Computed values

## Co$_5$Rh$_{16}$Ge$_7$ (001) surface (No. 123), slab: large
DFT (r2SCAN) results
r²SCAN ΔE$_{ads}$(N): -0.57 eV
r²SCAN ΔE$_{ads}$(O): 0.65 eV
r²SCAN adsorption energy difference ΔE_N* − ΔE_O*: -1.22 eV

## IrPt (P4/nmm), (102) surface, slab: large
DFT (r2SCAN) results
r²SCAN ΔE$_{ads}$(N): -0.26 eV
r²SCAN ΔE$_{ads}$(O): 0.61 eV
r²SCAN adsorption energy difference ΔE_N* − ΔE_O*: -0.87 eV

## Ru$_4$B$_3$ (0001) surface (No. 186), slab: large
DFT (r2SCAN) results
r²SCAN ΔE$_{ads}$(N): -1.72 eV
r²SCAN ΔE$_{ads}$(O): -1.42 eV
r²SCAN adsorption energy difference ΔE_N* − ΔE_O*: -0.30 eV

## Co5ZnGa4 (P4/mmm), (110) surface, slab: large
DFT (r2SCAN) results
r²SCAN ΔE$_{ads}$(N): -0.44 eV
r²SCAN ΔE$_{ads}$(O): -0.27 eV
r²SCAN adsorption energy difference ΔE_N* − ΔE_O*: -0.17 eV

## Fe$_3$Al$_2$ (101) surface (No. 47), slab: large
DFT (r2SCAN) results
r²SCAN ΔE$_{ads}$(N): -0.65 eV
r²SCAN ΔE$_{ads}$(O): -1.10 eV
r²SCAN adsorption energy difference ΔE_N* − ΔE_O*: 0.45 eV

## Y2OsPtAl2 (Pmc21), (011) surface
DFT (r2SCAN) results
r²SCAN ΔE$_{ads}$(N): -1.48 eV

## MnFeOsIr$_2$ (105) surface (No. 107), slab: large
DFT (r2SCAN) results
r²SCAN ΔE$_{ads}$(N): -0.42 eV
r²SCAN ΔE$_{ads}$(O): -0.57 eV
r²SCAN adsorption energy difference ΔE_N* − ΔE_O*: 0.14 eV

## MnFeOsIr (010) surface (No. 11), slab: large
DFT (r2SCAN) results
r²SCAN ΔE$_{ads}$(N): -1.36 eV
r²SCAN ΔE$_{ads}$(O): -0.65 eV
r²SCAN adsorption energy difference ΔE_N* − ΔE_O*: -0.71 eV